Simulation summary

According to hybrid DFT (HSE06), Li4TaNbV2S8 (space group Imm2) (remark: doubtful: it includes the strain energy of another functional's geometry) has an enthalpy of mixing ΔH_mix from the P-6m2 end members Li2NbVS4 and Li2TaVS4 of -0.733 meV per atom.